MgYCo2Cu2 (Imm2) by r²SCAN-L (remark: doubtful: the cell and its end members may not have kept one structure) -> enthalpy of mixing ΔH_mix from the F-43m end members MgYCu₄ and MgYCo₄ 6.297 meV per atom